## tetragonal SrTiO3, platinum replacing titanium, charge -1, spin 1/2, about C1 symmetry, nucleus: Pt with 6 O at 2.00 to 2.17 Å, part of the defect and with the most spin
r2SCAN on HSE06 geometries results
remark: transition-metal guests' couplings missed their lab check; some of the distortion may be the host's own; the orbital term is left out, and may be large; in a test radical the isotropic part was over 25% off the all-electron value
axial hyperfine parameter b for platinum-195 (defined by A∥ = a + 2b): 214 MHz

## F-43m GaP containing 3.9×10²⁰ cm⁻³ of Ge_P defects (1.56% of P sites), neutral dopants in a periodic supercell, undoped r2SCAN lattice parameters, without SOC
TASK on r2SCAN geometries results
remark: not checked against measurements
change in VBM energy due to doping, with the host atom cores as reference: 0.162 eV
VBM spectral weight: 78 %
Ge contribution to the valence band maximum: 9.4 %
CBM energy of the doped crystal relative to the pristine CBM, after alignment at the host cores: 0.023 eV
unfolded spectral weight of the conduction band minimum: 99 %
proportion of the CBM wavefunction residing on Ge: 0.2 %

## initially bare hexagonal La2O3(0001), after replacing 7.5 O per nm² by 2 F each, 1.20 nm² cell
rev-vdW-DF2//r2SCAN+rVV10 results
remark: a rebuilt layer, which a real surface needn't reach
shift of the vacuum level from the unmodified surface, relative to the potential deep in the slab: -0.21 eV

## reactant adduct in the vapor-phase ligand-exchange step MoH2(O)Cl2 + AlH3 → MoH3(O)Cl + AlH2Cl, 2S+1 = 1
PW6B95-D3(BJ)//ωB97X-D3(BJ) results
remark: not checked against measurements
298 K enthalpy referenced to the isolated reactants: -115.3 kJ/mol

## Ni(111) with 4.8 Cl per nm² on its terrace, etch step *NiCl + *Cl → NiCl2(g) (the Ni is an adatom, and takes Cl from the terrace), 0.83 nm² cell
transition-state theory on rev-vdW-DF2//r2SCAN+rVV10 results
remark: not checked against measurements; another form of the site takes a further ligand with no barrier; the products lie above the transition state; the saddle may be that of another motion
base-10 logarithm of the rate constant over the barrier, in s⁻¹, at 25 °C: 10.4
base-10 logarithm of the rate constant over the barrier, in s⁻¹, at 250 °C: 11.4
base-10 logarithm of the rate constant over the barrier, in s⁻¹, at 600 °C: 11.8

## the aqueous cleavage of the Si-O bond of Si(CH2OH)(OH)2-OSiH3 (a cluster model of a low-k film or a silane's monolayer) by HF, 3 further explicit waters, etchant at 1 mol/L, associative path
ωB97M-V/C-PCM//B3LYP-D4 results
remark: this method missed its lab check
Gibbs free energy barrier at 25 °C (largest rise from the reactants or any preceding minimum): 63.5 kJ/mol
log10 of the reaction rate per bond in 1/s from the Eyring equation at 25 °C with 1 M etchant: 1.7

## Si dangling bond (backed by two Si and one O) with added H near the interface of SiO2 on Si0.75Ge0.25(001) strained to Si, z = 0.8 Å into Si0.75Ge0.25, with z = 0 at interface 2
hybrid DFT (HSE06) results
remark: one site in one model
integrated spin density in charge state 0: 0.00 μB

## amorphous oxide of Ga and Zn in the atomic ratio 2:1, O atom (of a hydroxyl; neighbours Ga at 1.89 Å (which has 4 O), Zn at 2.09 Å (4 O), Zn at 2.45 Å (5 O); H at 0.990 Å; 0.99 Å from the defect) at interstitial H (charge -1; as a hydroxyl; nearest metals Ga at 2.2 Å, Ga at 2.2 Å, Zn at 2.4 Å, Ga at 2.9 Å and Ga at 3.1 Å)
LAK ΔSCF on r2SCAN geometries results
remark: a learned potential made the glass; metals trap two of the electrons; without the cell's charged background, about 0.2 eV higher per unit of positive charge
O 1s core-level binding energy shift relative to the O average in the defect-free film: 0.97 eV

## fluorinated bixbyite In2O3(111), with 3.4 bridging F per nm², recoil ejection of O from the surface, kick 50° from the outward normal at a random open azimuth to the O atom, which has 3 O-In bonds to the surface and lies 0.63 Å below the highest atom, 1.78 nm² cell at 0 K, one trajectory after a recoil of 7.463 eV
r2SCAN molecular dynamics results
upward displacement of the O atom at 9.05 fs: 0.55 Å
upward displacement of the O atom at 17.58 fs: 1.07 Å
upward displacement of the O atom at 26.25 fs: 1.54 Å
upward displacement of the O atom at 38.73 fs: 2.05 Å
upward displacement of the O atom at 54.97 fs: 2.50 Å
upward displacement of the O atom at 84.12 fs: 3.02 Å

## (001)-oriented anatase TiO2 after surface hydroxylation (4.7 × 10¹⁴ terminal OH groups/cm²), N atom (bonded to 2 C and Hf; one of 2 alike) of intact adsorbed Hf(NMe2)4, surface coverage 0.78 nm⁻²
r2SCAN+rVV10 results
remark: the real surface's full reconstruction is left out; at best metastable, as a reacted form is lower
N-C bond distance: 1.45 Å
N-Hf bond distance: 2.05 Å
vertical distance above the highest heavy atom of the adsorbate-free surface: 2.4 Å

## bare monoclinic-phase HfO2 (-111) substrate, C atom (in C4H12NSi; bonded to 2 H, N and C; one of 2 alike) of the adsorbed product of the step SiH2(NEt2)2 → SiH2(NEt2)* + NEt2*, surface coverage 0.76 nm⁻²
r2SCAN on r2SCAN+rVV10 geometries results
remark: the product may have lower forms
Bader atomic charge q(C) in the electronic ground state: 0.38 e
Bader charge on C in the core-hole state, including the charge of the hole: -0.76 e
Bader electron gain ΔN of the adsorbate in response to core ionization (overestimates the transferred charge): 0.14

## reaction Ti(C6H6)* → Ti(cyclo[CCHCHCHCHCH])* + H* on Si/Ti-terminated Ti5Si3(0001)
harmonic transition-state theory on r2SCAN+rVV10//rev-vdW-DF2 results
remark: the same calculation in rev-vdW-DF2 missed its lab check on barriers; run without spin, with rev-vdW-DF2's change with spin added; the program warned about an electronic state
decadic logarithm of the forward rate coefficient in s⁻¹ at 200 °C: 5.4
decadic logarithm of the forward rate coefficient in s⁻¹ at 300 °C: 6.8
decadic logarithm of the forward rate coefficient in s⁻¹ at 400 °C: 7.8
log10 of the reverse rate constant in s⁻¹ at 300 °C, per site at unit coverages: -0.4

## gas-phase dissociative ionization e⁻ + CoCp(PH3) → Co(PH3)⁺ + Cp + 2 e⁻
CCSD(T)//ωB97X-D3(BJ) results
remark: not checked against measurements; a large triples correction
thermochemical threshold at 0 K: 10.25 eV

## a-SiOₓ, x = 1.5, with a single Y interstitial, charge state q = +1, lowest-energy site per supercell, averaged over supercells
DFT (r2SCAN) results
remark: this method missed its lab check; the glass is a bond-switching model
nearest-neighbor distance of Y: 2.04 Å

## near-interfacial O_i defect in an a-ZrO2/a-SiO2 stack, 0.4 Å deep in a-ZrO2 from interface 1, 1 O + 1 Zr bonded in charge state +2, 1 Si + 1 Zr bonded in charge state -2
TASK results
remark: one site in one model; includes a wider rearrangement of the stack; not converged with the cell's size; the same calculation in HSE06 missed its lab check
effective electron correlation energy, U_eff, of the defect in charge state +1: 1.25 eV
effective electron correlation energy, U_eff, of the defect in charge state 0: -0.07 eV
effective electron correlation energy, U_eff, of the defect in charge state -1: -0.32 eV

## 4H-SiC in P6_3mc, #186, boron–germanium defect pair (B_C–Ge_Si), 4H polytype, charge +1, spin 1, on the hexagonal site of Si and the quasi-cubic site of C, about C1 symmetry, nucleus: C with 3 Si at 1.88 to 1.89 Å and 1 Ge at 1.96 Å, 3.18 Å from the atom with the most spin
hybrid DFT (HSE06) results
remark: the ground state is unsure
principal ¹³C hyperfine coupling constant of smallest magnitude: -1.21 MHz
A(¹³C) principal value (second largest in magnitude): 1.22 MHz
largest-magnitude principal value of the ¹³C hyperfine tensor: 16.6 MHz
core polarisation term of the ¹³C isotropic HFCC: -7.57 MHz

## AlN(10-10) fully covered by OH on the top Al sites and H on the top N sites, one per site, reaction O-H* + SiH3(NiPr2) → O-SiH3* + HNiPr2 (first ligand exchange), surface cell area 0.93 nm²
RPBE//r2SCAN+rVV10 results
remark: not checked against measurements
adsorption energy prior to reaction, negative for binding: 0.46 eV
reaction energy after desorption of the gaseous product, relative to the separated reactants: -0.64 eV
reaction energy from separated reactants to adsorbed products, before desorption: -0.22 eV
energy required to desorb the gaseous product: -0.42 eV

## W_Hf near the a-HfO2/monolayer WS2 interface, a-HfO2 side, 5.7 Å from interface 1, site with 6 O nearest neighbors
HISS results
remark: one site in one model; shallow levels aren't counted
stable defect charge at EF = EV of 1L-WS2: 2 e
most stable charge state for EF at the CBM of single-layer WS2: 1 e

## rhombohedral Sb2Te3 in R-3m, interstitial Ar
hybrid DFT (HSE06) results
Ar–Te nearest-neighbour bond length for charge 0: 3.16 Å

## a 5-atom Mg cluster on Mo(110), lowest form found, unreacted with the surface
RPBE results
remark: the same calculation in r2SCAN+rVV10 missed its lab check
energy per atom to break the cluster up completely into isolated adatoms on the surface: 0.12 eV
E_f/atom, referenced to the bulk metal: -0.48 eV
per-atom atomisation energy of the adsorbed cluster into gas-phase atoms, leaving the clean slab: 1.81 eV
energy to split into supported clusters of 3 and 2 atoms: 0.25 eV

## Mo3Al in Pm-3n, #223, bismuth replacing aluminum, Δμi ≤ 0 and vacancy E_f ≥ 0 as the only bounds on the rich limits, no limits from other compounds
RPBE on r2SCAN geometries results
remark: not checked against measurements
solution energy of Bi under Mo-rich conditions, relative to bulk Bi: 2.03 eV
solution energy of Bi under Al-rich conditions, relative to bulk Bi: 2.95 eV

## BaTiO3–CaTiO3 perovskite superlattice with (110) orientation, 1 and 1 cation planes in turn, stress-free, space group Amm2, pseudocubic axes a ≤ b, single domain at 0 K and fixed strain
DFT-LDA results
remark: the same calculation in r2SCAN+rVV10 missed its lab check; functionals give different forms of the perovskite cell; the cell is polar, so this may be a frozen ferroelectric's response
mean static relative permittivity: 44.2
out-of-plane εs: 36.8
static dielectric tensor component εaa: 51.5
static permittivity εb: 19.9
static εr along c: 61.0

## a rearranged form of bare monoclinic ZrO2(001), after replacing 5.6 O per nm² by S, 1.07 nm² cell
r2SCAN+rVV10 results
remark: a rebuilt layer, which a real surface needn't reach
nbb,broken per simulation cell: 2

## MoI4 adsorbed on the CH3-precovered Si-terminated Mo3Si(110) surface (7.4 CH3/nm²), 1.35 nm² surface supercell
optB88-vdW//rev-vdW-DF2 results
remark: the same calculation in rev-vdW-DF2 missed its lab check on clean surfaces; it may split as it lands; the layer has a lower arrangement that the search missed; it binds differently on the clean surface
shift in adsorption energy vs. the clean surface (positive if weaker): 3.24 eV